First-principles data

* N_O in amorphous In-Ga-Zn-O (In:Ga:Zn = 5:1:6), on a threefold-coordinated O site with Zn (1.90, 1.93 Å) and In (2.09 Å) neighbors in the pristine host: DFT-HSE06 (remark: a learned potential made the glass; not checked against measurements, and a related check on crystals missed; a single hole may be bound too weakly; one site in one model) (+/0) thermodynamic transition level below the conduction band edge 0.78 eV, (0/−) thermodynamic transition level below the conduction band edge 0.52 eV, (+/0) thermodynamic transition level above the valence band edge 1.44 eV, (0/−) thermodynamic transition level above the valence band edge 1.70 eV
* N_O in amorphous In-Zn oxide (In:Zn = 2:1), site: O, original first shell: 3 In at 2.11/2.14/2.16 Å + 1 Zn at 2.39 Å: HSE06 (relaxed in HSE06) (remark: a learned potential made the glass; not checked against measurements, and a related check on crystals missed; one site in one model) (+/0) thermodynamic transition level below the conduction band edge 0.23 eV, (0/−) thermodynamic transition level below the conduction band edge -0.09 eV, (+/−) thermodynamic transition level above the valence band edge 1.94 eV, (+/0) thermodynamic transition level above the valence band edge 1.79 eV, (0/−) thermodynamic transition level above the valence band edge 2.10 eV
* H interstitial in amorphous In-Ga-Zn-O (In:Ga:Zn = 1:1:4), averaged across samples: HSE06 (relaxed in HSE06) (remark: a learned potential made the glass; not checked against measurements; the RPA puts such levels lower in energy) Ec − E(+1/-1) between the ground-state sites of the two charge states (q = -1: hydride only) -0.77 eV
* interstitial H in amorphous In-Ga-Zn oxide (In:Ga:Zn = 2:1:3), 162-atom sample no. 5: DFT-r2SCAN (remark: a learned potential made the glass; not checked against measurements; the RPA puts such levels lower in energy) Ec − E(+1/-1) between the ground-state sites of the two charge states (q = -1: hydride only) -1.10 eV
* an interstitial O2 molecule in amorphous In-Ga-Zn oxide (In:Ga:Zn = 4:1:1), at a site beside a void where it rests at charge 0 as a triplet O2 molecule, with O bonded to no metal, and O bonded to In at 2.59 Å: DFT-HSE06 (remark: a learned potential made the glass; not checked against measurements, and a related check on crystals missed; one site in one model) (0/2−) thermodynamic transition level below the conduction band edge 0.44 eV, (0/−) thermodynamic transition level below the conduction band edge 0.75 eV, (−/2−) thermodynamic transition level below the conduction band edge 0.12 eV
* peroxide defect formed by hole self-trapping (charge state +2) in low-density a-InGaZnO4 (5.53 g/cm³), within a few Å of an O atom contributing to the VBM, initially fourfold coordinated by Ga (1.95 Å) and Zn (1.97, 2.04, 2.08 Å): DFT-r2SCAN (remark: a learned potential made the glass; not checked against measurements, and a related check on crystals missed; one site in one model; the holes would rather be in the valence band) (2+/0) thermodynamic transition level below the conduction band edge 1.37 eV, (2+/0) thermodynamic transition level above the valence band edge -0.09 eV
* O interstitial in amorphous In-Ga-Zn-O (In:Ga:Zn = 2:1:1), peroxide dumbbell when relaxed at charge 0, O–Ga 2.01 Å and O–In 2.18 Å at one end, O–In 2.20/2.21/2.60 Å at the other: HISS (remark: a learned potential made the glass; not checked against measurements, and a related check on crystals missed; a single hole may be bound too weakly; one site in one model) (0/−) thermodynamic transition level below the conduction band edge 0.95 eV, (−/2−) thermodynamic transition level below the conduction band edge 1.15 eV, (0/−) thermodynamic transition level above the valence band edge 2.43 eV, (−/2−) thermodynamic transition level above the valence band edge 2.23 eV
* N_O in amorphous Ga-Zn oxide (Ga:Zn = 1:2), at an O position whose bonds to Zn were 1.95, 1.97, 2.00 and 2.02 Å long before the defect was created: DFT-HSE06 (remark: a learned potential made the glass; not checked against measurements, and a related check on crystals missed; a single hole may be bound too weakly; one site in one model) (+/0) thermodynamic transition level below the conduction band edge 1.34 eV, (0/−) thermodynamic transition level below the conduction band edge 0.68 eV, (+/0) thermodynamic transition level above the valence band edge 1.41 eV, (0/−) thermodynamic transition level above the valence band edge 2.07 eV